Simulation summary

At the HSE06 level, DyRuAsO (P4/nmm) (on the lattice of LaRuAsO) shows a net moment of 1.25 μB per atom.
At the r²SCAN level, B19 TiAu (Pmma, no. 51) shows a net moment of 0.57 μB per atom.
At the WC level, La2Mn2O3S2 (I4/mmm, no. 139) (on the lattice of La2Fe2O3S2) shows a net moment of 1.02 μB per atom.
According to mBEEF, TiAgCl6 (P-1, no. 2) has a net moment of 0.12 μB per atom.
According to HSE06, HfScCu (P4/nmm, no. 129) (on the lattice of HfTiCu) has a net moment of 0.24 μB per atom.
At the PBEsol level, Ba3NiO4 (R-3c) (-2.4% uniaxial strain along [11-20]) shows a net moment of 0.25 μB per atom.
According to PBEsol, FeGa2Se4 (I-42m, no. 121) has a net moment of 0.00 μB per atom.
At the PBEsol level, EuCu2Sn2 (C2/m, no. 12) shows a net moment of 1.36 μB per atom.
According to AM05, Ru2W3CN4 (P3m1, no. 156) has a net moment of 0.02 μB per atom.
According to PBEsol, DyTi2Co2 (I4/mmm, no. 139) (-1.5% uniaxial strain along [100]) has a net moment of 0.97 μB per atom.
At the PBEsol level, Mn2FeSi (Pmmm, no. 47) (remark: doubtful) shows a net moment of 0.51 μB per atom.
At the LDA (VWN) level, ScReNi4 (F-43m, no. 216) shows a net moment of 0.33 μB per atom.